compound & symmetry & system & method & remark & result \\
\hline
ordered AlSe$_{0.5}$S$_{0.5}$ & Cm, No. 8 & - & HSE06+D3 & - & bulk modulus 19 GPa \\
PSnF$_7$ & P-1, No. 2 & - & HSE06 hybrid DFT & - & computed smallest direct gap 6.348 eV \\
BaZn$_2$As$_2$ & P-3m1, No. 164 & -1% biaxial strain in the (0001) plane & DFT-LDA & - & energy relative to the unstrained cell 1.828 meV/atom; mean in-plane stress, positive in tension -1.325 GPa \\
Mn$_3$Fe$_2$Co$_2$ & Fmmm, No. 69 & +0.8% uniaxial strain along [001] & r2SCAN meta-GGA & - & density of states within about 0.2 eV of the Fermi level 0.623 states/eV per atom; spin polarisation near the Fermi level -52.29 %; largest spin moment on one atom 3.682 μB; energy relative to the unstrained cell 0.519 meV/atom; uniaxial stress, positive in tension 1.612 GPa \\
LaWO$_4$ & I4$_1$/a, No. 88 & - & PET-MAD-S 1.6 (machine-learned potential) & - & elastic constant C44 42.08 GPa; Poisson's ratio (Hill average) 0.358; longitudinal speed of sound in a polycrystal 5.054 km/s; transverse speed of sound in a polycrystal 2.379 km/s; elastic Debye temperature 328.8 K \\
Pd2C & I4/mcm & - & r2SCAN meta-GGA & doubtful & volume 12.4 Å³/atom \\
Ca$_3$Re$_2$O$_7$ & I4/mmm, No. 139 & - & PET-MAD-S 1.6 (machine-learned potential) & - & shear modulus (Hill average) 33.02 GPa; Young's modulus (Hill average) 93.07 GPa; elastic constant C11 282.9 GPa; elastic constant C12 123.4 GPa; elastic constant C13 127.0 GPa; elastic constant C33 224.3 GPa \\
NiPd$_7$B$_4$ & Cm, No. 8 & -2.4% uniaxial strain along [001], other dimensions held & GGA-PBEsol & - & density of states within about 0.4 eV of the Fermi level 0.278 states/eV per atom; energy relative to the unstrained cell 7.658 meV/atom; uniaxial stress, positive in tension -8.599 GPa \\